We ran DFT-HSE06 on K₂LiLuCl₆ (R3̄m, rhombohedral) and found that its calculated smallest direct gap is 6.439 eV.
When RbKZn₂F₆ (P4/mmm, tetragonal) is calculated with HSE06@PBE, the calculated smallest direct gap is 7.666 eV.
We ran rev-vdW-DF2 on WMoTe4 (P-6m2) (+1.5% biaxial strain in the (0001) plane) and found that its calculated band gap is 0.68 eV.
We ran DFT-r2SCAN on PtHg (P4/mmm) and found that its elastic constant C13 is 143.3 GPa, its elastic constant C33 is 199.2 GPa, its elastic constant C44 is 36.81 GPa, its Poisson's ratio (Hill average) is 0.400, its longitudinal speed of sound in a polycrystal is 3.354 km/s and its transverse speed of sound in a polycrystal is 1.369 km/s.
When TiMo (C2/m) is calculated with DFT (LDA), the density of states within about 0.2 eV of the Fermi level is 1.366 states/eV per atom.
We ran DFT-PBE on Ga2AlSb3 (Imm2) (+2.4% biaxial strain in the (001) plane) and found that its lattice constant a is 4.511 Å, its lattice constant b is 13.51 Å, its lattice constant c is 6.079 Å, its density is 4.765 g/cm³, its mean distance to the nearest neighbour is 2.716 Å and its shortest distance from Ga to its first shell of neighbours is 2.714 Å.
We ran WC on LiMg₂Tl (Fm3̄m, cubic) and found that its density of states within about 0.2 eV of the Fermi level is 0.278 states/eV per atom and its mean Fermi velocity is 7.095 10⁵ m/s.
When Ga₂PSb (R3m, rhombohedral) is calculated with revPBE+D3(BJ), the density of states within about 0.2 eV of the Fermi level is 0.032 states/eV per atom.
When NaBiSe₂ (R3̄m, rhombohedral) is calculated with HSE06@PBE, the calculated band gap is 1.64 eV.
When CuPt-ordered InGaAs2 (R3m) (+1% biaxial strain in the (0001) plane) is calculated with DFT-r2SCAN, the calculated smallest direct gap is 0.147 eV. In experiments on unstrained Ga0.5In0.5As (alloy, F-43m), the band gap is 0.81 eV.
When CdHgS₂ (R3m, rhombohedral) (+2.4% biaxial strain in the (0001) plane, other dimensions held) is calculated with DFT-PBE (remark: doubtful: the gap is so narrow that the bands may be crossed or inverted), the calculated smallest direct gap is 0.057 eV.
When yttrium niobate (P4̄m2, tetragonal) (at 4 GPa) is calculated with revTPSS, the calculated band gap is 1.67 eV. When YNbO4 (C2/c) at ambient pressure is measured, the band gap is 4.1 eV.